First-principles data

* rhombohedral Zr3Nb3Au2 [R32]: DFT (r2SCAN) N(E) within ~0.4 eV of EF 0.700 states/eV per atom, alloy formation enthalpy from the Pm-3n parent compounds Nb3Au and Zr3Au -23.67 meV/atom
* (110)-oriented orthorhombic NbPdSi surface [Pnma], 6.5 Å film: hybrid DFT (HSE06) E_vac − EF 4.2 eV
* CsPd2F5 [C2/m], neutral F interstitial, 32-atom cell: WC (remark: doubtful: the cells may differ in a second way, such as a distortion that only some of them made, so their differences needn't come from the stated change) N(E) within ~0.4 eV of EF 0.495 states/eV per atom
* WOBr2I2 [C2/m]: hybrid DFT (HSE06) (remark: doubtful: it includes the strain energy of another functional's geometry) formation energy per atom -0.8 eV atom⁻¹